First-principles data

Formula, Case, Theory, Remark, Core-level Zr 3d5/2 binding-energy shift (relative to the substrate's own line) [eV], Initial-state part of the Zr 3d5/2 shift (relative to the substrate's own line) [eV], Final-state (screening) part of the Zr 3d5/2 shift (relative to the substrate's own line) [eV]
"ZrO₂(-111) (monoclinic, hydroxylated, bridging OH at 4.5 nm⁻²)", "surface Zr atom (bonded to 6 O, and to O of the adsorbate; 1.5 Å below the adsorbate-free surface's top heavy atom) beside the adsorbed product of the step O-Zr(NEtMe)3* + H2O → O-Zr(NEtMe)2(OH)* + HNEtMe (earlier: Zr(NEtMe)4 binds at O-H and loses NEtMe as HNEtMe), θ = 0.75 nm⁻²", r2SCAN ΔSCF on r2SCAN+rVV10 geometries, "its lab check passed, but had no case like this; the product may have lower forms; less sure for a transition metal in a compound", 0.00, -0.09, 0.09